Simulation summary

non-crystalline InGaZnO4, O atom (bonded to 2 In, 1 Ga and 1 Zn; 3.07 Å from the defect) at an O vacancy holding two H (charge +2; as one H on metal and a hydroxyl; the missing O was bonded to 1 In, 1 Ga and 1 Zn; nearest metals Zn at 1.9 Å, Ga at 2.0 Å, In at 2.5 Å, Ga at 2.7 Å and Ga at 3.1 Å)
functional: DFT (r2SCAN)
remark: such values missed their lab check; a learned potential made the glass
¹⁷O C_Q: -1.99 MHz
quadrupole asymmetry parameter η: 0.72

amorphous multicomponent oxide with In, Ga and Zn cations in a mole ratio of 4:1:1, O atom (bonded to 3 In and 1 Zn; 3.71 Å from the defect) at an O vacancy (charge +2; the missing O was bonded to 1 In, 1 Ga and 2 Zn; nearest metals In at 2.3 Å, Zn at 2.4 Å, Zn at 2.5 Å, Ga at 3.1 Å and Zn at 3.2 Å)
functional: HSE06 on r2SCAN geometries
remark: such values missed their lab check; a learned potential made the glass; includes a lasting rearrangement of the glass; the sign means little, as η is near 1
¹⁷O C_Q: 2.45 MHz